glassy InGaZnO$_{4}$, Ga atom (bonded to 4 O at 1.80 to 1.88 Å) (the 3rd highest in coupling of 3 such), no defects, quench #3 by r2SCAN with semicore states (remark: such values missed their lab check; a learned potential made the glass) -> quadrupole coupling C_Q of ⁷¹Ga -13.9 MHz
a-InGaZnO (In:Ga:Zn = 2:1:1), Ga atom (bonded to 4 O; 3.39 Å from the defect) at an O vacancy (charge 0; the missing O was bonded to 2 In and 1 Ga; nearest metals In at 1.6 Å, In at 1.8 Å, In at 2.7 Å, Ga at 2.8 Å and Ga at 3.4 Å) by HSE06 on r2SCAN geometries (remark: such values missed their lab check; a learned potential made the glass) -> quadrupole coupling C_Q of ⁷¹Ga 25.7 MHz
a-InGaZnO (In:Ga:Zn = 1:1:2), Ga atom (bonded to 4 O; 2.23 Å from the defect) at an O vacancy (charge +2; the missing O was bonded to 2 Ga and 1 Zn; nearest metals Zn at 1.9 Å, Ga at 2.2 Å, Zn at 2.5 Å, Zn at 2.6 Å and Ga at 2.9 Å) by LAK on r2SCAN geometries (remark: such values missed their lab check; a learned potential made the glass; includes a lasting rearrangement of the glass) -> quadrupole coupling C_Q of ⁷¹Ga 29.8 MHz
amorphous ternary oxide containing indium and gallium in a mole ratio of 1 to 2, Ga atom (bonded to 4 O; 3.99 Å from the defect) at an O vacancy (charge 0; the missing O was bonded to 2 In and 2 Ga; nearest metals Ga at 1.5 Å, In at 1.9 Å, In at 2.3 Å, Ga at 2.5 Å and Ga at 3.4 Å) by LAK on r2SCAN geometries (remark: such values missed their lab check; a learned potential made the glass) -> quadrupole coupling C_Q of ⁷¹Ga 15.9 MHz
a-InGaZnO (In:Ga:Zn = 4:2:3), Ga atom (bonded to 4 O; to 5 O without the defect; 2.92 Å from the defect) at an O vacancy (charge +2; the missing O was bonded to 3 In and 1 Ga; nearest metals In at 2.0 Å, In at 2.4 Å, In at 2.7 Å, Ga at 2.9 Å and In at 3.2 Å) by r2SCAN (remark: such values missed their lab check; a learned potential made the glass; the sign means little, as η is near 1) -> quadrupole coupling C_Q of ⁷¹Ga -14.1 MHz, field-gradient asymmetry η 0.90
a-InGaZnO (In:Ga:Zn = 5:1:3), Ga atom (bonded to 4 O; 3.72 Å from the defect) at an O vacancy (charge 0; the missing O was bonded to 2 In, 1 Ga and 1 Zn; nearest metals Ga at 1.7 Å, Zn at 1.7 Å, In at 2.5 Å, In at 3.0 Å and Ga at 3.5 Å) by HSE06 on r2SCAN geometries (remark: such values missed their lab check; a learned potential made the glass) -> quadrupole coupling C_Q of ⁷¹Ga 10.8 MHz
a-InGaZnO (In:Ga:Zn = 3:1:1), Ga atom (bonded to 5 O; to 4 O without the defect; 3.80 Å from the defect) at an O vacancy (charge +2; the missing O was bonded to 2 In and 1 Zn; nearest metals In at 2.6 Å, In at 2.6 Å, Zn at 2.9 Å, Ga at 3.1 Å and In at 3.5 Å) by r2SCAN (remark: such values missed their lab check; a learned potential made the glass; includes a lasting rearrangement of the glass) -> quadrupole coupling C_Q of ⁷¹Ga 16.2 MHz, field-gradient asymmetry η 0.72
glassy Ga$_{2}$O$_{3}$, Ga atom (bonded to 5 O; 3.47 Å from the defect) at an O vacancy holding one H (charge +1; as H on metal; the missing O was bonded to 4 Ga; nearest metals Ga at 1.8 Å, Ga at 2.1 Å, Ga at 2.2 Å, Ga at 2.3 Å and Ga at 3.4 Å) by HSE06 on r2SCAN geometries (remark: such values missed their lab check; a learned potential made the glass) -> quadrupole coupling C_Q of ⁷¹Ga 10.1 MHz